Formula; Space group; Method; Remark; Formation energy [eV per atom]; experiment
Fe6SbSi; P4/mmm; PBEsol; -; -0.14; -
Be2Hg2STe3; #25; PET-OMAD-S+D3(BJ) (machine-learned potential); -; -0.22; -
KNO2; Cm; PBEsol+D3(BJ); -; -1.16; formation enthalpy = -370.2 kJ/mol (monoclinic, 298 K)
KAuH2; #166; LDA; doubtful: it relaxed to a cell whose proportions differ from the given one's by over 8%; -0.24; -
Cu2ZnSiSeSTe2; #8; PBEsol; -; -0.27; -
ScCuAg; I4mm; HSE06; -; -0.27; -
V2Co3Ni; Cmmm; r²SCAN; -; -0.04; -
Ti2TaAl3; #65; HSE06; -; -0.41; -